DFT results

formula  space group  method  result
hexagonal PuH3  P63/mmc  r2SCAN  in-plane (ab) electron effective mass 0.34 m_0; electron effective mass along the c axis 0.76 m_0
tetragonal PtCo2Zr  P4/mmm  r2SCAN  wavelength of the reflectance dip 420 nm; dip reflectance 56 %